{"formula": "am-InGaZnO4", "case": "O atom (bonded to 2 In and 1 Zn; 2.96 Å from the defect) at an O vacancy holding two H (charge 0; as two H on metals; the missing O was bonded to 2 In, 1 Ga and 1 Zn; nearest metals In at 2.1 Å, Zn at 2.2 Å, Ga at 2.3 Å, In at 2.6 Å and Zn at 3.0 Å)", "xc": "r²SCAN", "remark": "not checked against measurements; a learned potential made the glass; with the core hole its sign may differ", "initial-state chemical shift of the O 1s binding energy from its mean in the defect-free film [eV]": -0.58, "initial-state chemical shift of the O 1s XPS binding energy from the same atom's defect-free value [eV]": 0.06}